compound & space group & system & functional & remark & result \\
\hline
MgHg2ZnTe4 & No. 25 & - & PET-OMAD-S (machine-learned potential) & - & Hill shear modulus 12.59 GPa; E_VRH 34.24 GPa; Voigt-Reuss-Hill Poisson ratio ν_VRH 0.360; polycrystalline P-wave velocity 2.999 km/s; shear sound speed (polycrystalline) 1.404 km/s; θ_D from elastic constants 147.4 K \\
RuNiCu5Al & No. 25 & - & r2SCAN & - & formation enthalpy -0.01 eV atom⁻¹ \\
BaFeIrO6 & P312 & at 1.5 GPa & LDA & - & largest single-site spin moment (m_max) 1.466 Bohr magnetons \\
Rb2CaPbBr6 & Fm-3m & - & B3LYP & - & computed minimum vertical band gap 4.998 eV \\
EuZnSbF & No. 129 & - & PBEsol & - & net magnetization 1.73 μB per atom \\
distorted-rutile NbO2 & No. 88 & under 3 GPa pressure & PET-MAD-S 1.6 (machine-learned potential) & - & lowest optical phonon frequency at Γ (imaginary shown as negative) 55.03 1/cm \\
SrCo2GeP & No. 42 & I4mm ordering & r2SCAN & - & DOS near E_F (about ±0.4 eV) 0.547 states/eV per atom \\
C12H8Br2AuN4 & No. 2 & - & rVV10 & without LO-TO splitting & top zone-centre optical mode 3129 1/cm \\